Calculated properties

orthorhombic AlFe2Sr3O8 in Pmmm by DFT-r2SCAN → net magnetization 0.00 μ_B/atom
RbRuBrF5 in P-1 by r²SCAN+rVV10 → net magnetization 0.00 μ_B/atom
hexagonal CdCaGe in P-62m by r²SCAN+rVV10 → net magnetization 0.00 μ_B/atom
TlLuTe2 in R-3m by DFT-PBE → net magnetization 0.00 μ_B/atom
triclinic C6N2S2Cl8 in P-1 by PBE+D3 → net magnetization 0.00 μ_B/atom
cubic potassium telluride in Fm-3m by DFT-PBE → net magnetization 0.00 μ_B/atom
cubic GaRhNb6 in Pm-3 by DFT-PBE → net magnetization 0.00 μ_B/atom
monoclinic Mo3Na2S13 in Cm by DFT-r2SCAN → net magnetization 0.00 μ_B/atom
tetragonal PtPd2Co2 in P41212 by DFT-r2SCAN → net magnetization 1.05 μ_B/atom
hexagonal yttrium orthoaluminate in P63/mmc by DFT-r2SCAN → net magnetization 0.00 μ_B/atom
tetragonal SnMgCa2N in P4/mmm by r²SCAN+rVV10 → net magnetization 0.00 μ_B/atom
rhombohedral PbPt2K in R-3m by r²SCAN+rVV10 → net magnetization 0.00 μ_B/atom
trigonal Y3SBr7 in P3m1 by r²SCAN+rVV10 → net magnetization 0.00 μ_B/atom
monoclinic tetraphosphorus heptoxide in Cc by r²SCAN+D4 → net magnetization 0.00 μ_B/atom
hexagonal RuHf6Sb2 in P-62m by DFT-r2SCAN → net magnetization 0.00 μ_B/atom
orthorhombic TiMnN2 in Pna21 by DFT-r2SCAN → net magnetization 0.00 μ_B/atom
monoclinic BeK4P2 in C2/m by r²SCAN+rVV10 → net magnetization 0.00 μ_B/atom
rhombohedral Co4Sr4O11 in R-3m by r²SCAN+U → net magnetization 0.31 μ_B/atom
rhombohedral MnCuCl3 in R-3 by r²SCAN+U+rVV10 → net magnetization 0.00 μ_B/atom
orthorhombic TaRuO4 in Cmmm by DFT-r2SCAN (remark: the magnetic order is undecided) → net magnetization 0.17 μ_B/atom
CaSe2 in Pa-3 by DFT-PBE → net magnetization 0.00 μ_B/atom
orpiment (diarsenic trisulfide) by r²SCAN+rVV10 → net magnetization 0.00 μ_B/atom
rhombohedral lithium tin trichloride in R3c by rev-vdW-DF2 → net magnetization 0.00 μ_B/atom
monoclinic CrTlF4 in C2/c by r²SCAN+U → net magnetization 0.00 μ_B/atom
tetragonal BeLi2S2 in P-4m2 by DFT-PBE → net magnetization 0.00 μ_B/atom
Na2CuBe3P3 in P63mc by DFT-PBEsol → net magnetization 0.00 μ_B/atom
trigonal CrCo2O6 in P-31m by DFT-r2SCAN (remark: the magnetic order is undecided) → net magnetization 0.00 μ_B/atom
Ti2Mn3Pt5Sb5 in Imm2 by DFT-r2SCAN → net magnetization 0.93 μ_B/atom
rhombohedral Ag3K3As2 in R-3m by DFT-r2SCAN → net magnetization 0.00 μ_B/atom
monoclinic AuCsO2 in C2/c by r²SCANh → net magnetization 0.00 μ_B/atom
Ni2(PO4)F in C2/m by r²SCAN+U → net magnetization 0.00 μ_B/atom
hexagonal Pd2DyB in P6222 by DFT-PBE (remark: 4f moments left out) → net magnetization 0.00 μ_B/atom